Simulation summary

| Formula | Case | Functional | Remark | Result |
|---|---|---|---|---|
| OH-terminated anatase TiO2(001) (4.7 terminal OH nm⁻²) | surface O atom (bonded to H and Ti, and to Ti of the adsorbate; 0.5 Å above the adsorbate-free surface's top heavy atom) beside the adsorbed product of the step O-TiCl3* + H2O → O-TiCl2(OH)* + HCl (earlier: TiCl4 binds at O-H and loses Cl as HCl), coverage 0.78 × 10¹⁴ cm⁻² | PBEsol ΔSCF on r2SCAN+rVV10 geometries | its lab check passed, but had no case like this; the real surface's full reconstruction is left out; the product may have lower forms | BE(O 1s) relative to E_vac of the surface prior to adsorption (single-line experimental calibration) 537.55 eV; XPS chemical shift of O 1s from the substrate component 1.86 eV |
| the gas-phase dissociative ionization e⁻ + ZrCl3(SMe) → ZrCl2(SMe)⁺ + Cl + 2 e⁻ | - | ωB97M-V//ωB97X-D3(BJ) | not checked against measurements | thermodynamic threshold energy at 0 K 12.22 eV |
| amorphous SiO2 with 4.1 OH per 100 Å² of surface | reaction O-H* + RuO4 → O-RuO3(OH)* at a full inhibitor layer of (dimethylamino)trimethylsilane (bound by SiMe3(NMe2) + H* → SiC3H9* + C2H7N; 2.8 per nm²), less one molecule per cell,, surface cell area 1.45 nm² | rev-vdW-DF2//r2SCAN+rVV10 | not checked against measurements; one patch of a glass that a learned potential made; the slab has a lower form | ΔE‡ relative to the separated reactants 1.09 eV; activation barrier relative to the adsorbed state 1.45 eV; ΔE‡ shift of the TS level by the inhibitor (inhibited − uninhibited, best site on each) 0.38 eV; reaction energy from the separated reactants to the adsorbed products 0.75 eV |
| surface reaction CCC(CH2)CO_ads → CH2CCC_ads + CO_ads over Ru(10-15) | - | harmonic transition-state theory on optB88-vdW//rev-vdW-DF2 | the same calculation in rev-vdW-DF2 missed its lab check on barriers | log₁₀ of the forward rate constant kf (s⁻¹) at 200 °C 5.1; log₁₀ of the forward rate constant kf (s⁻¹) at 300 °C 6.7; log₁₀ of the forward rate constant kf (s⁻¹) at 400 °C 7.8; common logarithm of the rate constant of the back reaction in s⁻¹ per site, at 300 °C and unit coverages 2.1 |